Simulation summary

crystal & case & method & remark & etch product desorption energy [eV] \\
\hline
amorphous AlF3 & reaction Al(CH3)* + 2 F* → Al vacancy + AlF2(CH3)(g) at a top Al atom (originally bonded to 5 F), 1.39 nm² cell & RPBE//r2SCAN+rVV10 & not checked against measurements; one site of one small amorphous model & 2.25 \\